Simulation summary

- zinc-blende CuCl (space group F-43m), (100) surface, ending in half a plane of Cu over Cl, from the bulk band edges: HSE06 VBM depth below vacuum 5.77 eV
- Sc6FeTe2 (space group P-62m), Fe and Te on each other's sites, charge: 0: r2SCAN close anti-site pair energy 1.57 eV